{"formula": "hydroxylated (101) face of α-cristobalite SiO2 with 4.9 OH nm⁻² present as single silanols", "case": "band of the Si-O stretch of OH bonded to Hf and Si (mixed with the motion of the slab's own bonds; one mode per cell) at the reacting site after the step Hf-O-H* + SiCl4 → Hf-O-SiCl3* + HCl (earlier: HfCl4 binds at O-H and loses Cl as HCl, then H2O replaces the grafted group's Cl with OH, releasing HCl (three times)), lateral cell size 1.6 nm²", "xc": "r²SCAN+rVV10", "remark": "the product may have lower forms", "mean length of the stretching bonds [Å]": 1.672, "Cartesian force constant between the bond's two atoms (along the bond) [eV/Å²]": 19.5, "share of the named motion in the band [%]": 65}
{"formula": "H-terminated Si(100)-(2×1) (one H per dimer atom)", "case": "band of the antisymmetric N-C stretch of CH3 bonded to N (mixed with the rock of CH3 bonded to N; 2 modes per cell) at the reacting site after the step Si-H* + HfCp(NMe2)3 → Si-Hf(C5H5)(NMe2)2* + HNMe2, lateral cell size 1.2 nm²", "xc": "DFT (PBEsol)", "remark": "the product may have lower forms", "mean length of the stretching bonds [Å]": 1.443}